First-principles data

Q: What does r2SCAN give for Mg<sub>5</sub>Cu<sub>2</sub>Ga<sub>5</sub> (space group No. 12)?
A: The intensity reflection coefficient at 450 nm is 73 %, the intensity reflection coefficient at 550 nm is 71 %, the intensity reflection coefficient at 633 nm is 71 % and the intensity reflection coefficient at 650 nm is 72 %.